## Nb₂Cr₄C₃ [P2₁/m]
DFT (r2SCAN) results
largest atom-resolved magnetic moment: 2.79 μB
saturation magnetisation μ_0M_s: 0.00 T
absolute spin polarisation at the Fermi level: 0.00 %

## Rb3Cu4F12 [Im-3m]
DFT-PBEsol results
remark: the magnetic order is undecided
largest atom-resolved magnetic moment: 0.35 μB
saturation magnetisation μ_0M_s: 0.00 T
absolute spin polarisation at the Fermi level: 0.00 %
FM stabilisation energy against the most favourable competing order: -2 meV per magnetic atom

## Zr2VSi [I4/mmm]
DFT (r2SCAN) results
largest atom-resolved magnetic moment: 0.35 μB
saturation magnetisation μ_0M_s: 0.00 T
absolute spin polarisation at the Fermi level: 0.00 %
FM stabilisation energy against the most favourable competing order: -19 meV per magnetic atom

## TiVO₃ [R3c]
r²SCAN+U results
largest atom-resolved magnetic moment: 1.96 μB
saturation magnetisation μ_0M_s: 0.00 T
FM stabilisation energy against the most favourable competing order: -57.9 meV per magnetic atom